Sn2WMoS8 (P3m1) (-0.5% uniaxial strain along [1-100]) was studied in rev-vdW-DF2, where its uniaxial stress (tension positive) equals -0.894 GPa. Within PBEsol, Cu₄ZnCdSi₂S₄Se₄ (P1) (+1% uniaxial strain along [010], other dimensions held) is found to have an average electron effective mass of 0.12 m_0. Within LDA, VAu (Pm-3m) is found to have a ΔE_f of 0.20 eV per atom. Within r2SCAN+rVV10, Pb3Si5C6Ge2 (P3m1) is found to have a density of states within about 0.4 eV of the Fermi energy of 0.211 states/eV per atom. Within LDA, KTlCdSiS4 (I222) is found to have a calculated band-gap energy of 2.65 eV. Ba₃In₂O₆ (barium indium oxide) (I4/mmm) (-1.6% biaxial strain in the (001) plane) was studied in HSE06 (remark: doubtful), where its reflectance R at λ = 589 nm equals 11.41 %. Within HSE06, the Ta-Co-Pt-Al compound TaCoPtAl₅ (Pmm2) is found to have a calculated band-gap energy of 0.00 eV. Within HSE06, In4AlPAs4 (Cm) (+2% biaxial strain in the (001) plane) is found to have a calculated band-gap energy of 0.80 eV. Within HSE06, Al₆N₅As (R3) (+1% biaxial strain in the (0001) plane, other dimensions held) is found to have a calculated minimum vertical band gap of 3.086 eV, an orientationally averaged effective hole mass (harmonic average) of 0.850 m_0, a strain energy of 3.114 meV per atom and an average in-plane stress (tensile positive) of 4.202 GPa. antiperovskite Li₃SeH was studied in HSE06, where its calculated minimum vertical band gap equals 5.094 eV. the Ta-W compound Ta₃W₄ (R3m) was studied in PBEsol, where its ΔE_f equals -0.09 eV per atom. Within BLYP, Ca4BiSe2Cl (I4/mmm) is found to have a cell volume per atom of 29.8 A^3/atom. Within HSE06, LaPdIn (P-6m2) is found to have a density of states within about 0.2 eV of the Fermi energy of 0.780 states/eV per atom and an average Fermi velocity of 4.587 10⁵ m/s. Sc₂Cr₂CSi₂ (C2/m) was studied in SCAN+rVV10, where its density of states within about 0.2 eV of the Fermi energy equals 0.338 states/eV per atom. the V-Pd-Au compound V₂PdAu (P4/mmm) (on the lattice of V2PdCu) was studied in HSE06, where its density of states within about 0.2 eV of the Fermi energy equals 0.644 states/eV per atom, its average Fermi velocity equals 3.935 10⁵ m/s, its shear modulus (VRH average) equals 130.4 GPa, its modulus of elasticity (Hill average) equals 345.1 GPa, its c11 equals 421.1 GPa and its c12 equals 343.9 GPa. CrSeBr (C2/m) (spins parallel) was studied in GAM, where its magnetization M equals 1.00 μ_B/atom. the V-Re-Al compound V₃Re₂Al (P4/mmm) was studied in SOGGA (remark: doubtful: it includes the strain energy of another functional's geometry), where its ΔE_f equals -0.28 eV per atom. Within HSE06, Sc4Ge2N (I4/mmm) (remark: doubtful: it includes the strain energy of another functional's geometry) is found to have a ΔE_f of -1.20 eV per atom. Ba₆Ni₅O₁₅ (barium nickel oxide) (R32) (-1% biaxial strain in the (10-10) plane) was studied in PET-OMat-S (machine-learned potential), where its cell volume per atom equals 14.2 A^3/atom. the Ru-Cu-Al compound Ru₂CuAl₆ (C2/c) was studied in PBEsol, where its density of states within about 0.4 eV of the Fermi energy equals 0.473 states/eV per atom. K₂TaI₆ (potassium tantalum iodide) (Fm-3m) was studied in r2SCAN, where its ΔE_f equals -1.15 eV per atom. In6P3BiSb2 (P3m1) was studied in HSE06 (remark: doubtful: it includes the strain energy of another functional's geometry), where its ΔE_f equals -0.17 eV per atom. the Y-Au-Al compound YAu₅Al₂ (I4/mmm) (on the lattice of YPd5Al2) was studied in r2SCAN, where its density of states within about 0.2 eV of the Fermi energy equals 0.367 states/eV per atom. Within PBEsol, the Os-Pt-Ni compound OsPt₆Ni (P4/mmm) is found to have a density of states within about 0.2 eV of the Fermi energy of 1.315 states/eV per atom, a spin polarization ratio near the Fermi energy of -10.67 %, a maximum site-projected spin moment of 0.402 Bohr magnetons, a magnetocrystalline anisotropy energy E_MCA (positive favors an easy axis) of 0.028 meV per atom, an E_MCA/V (easy axis positive) of 0.311 MJ/m³ and an element-resolved orbital moment for the most magnetic element of 0.013 Bohr magnetons.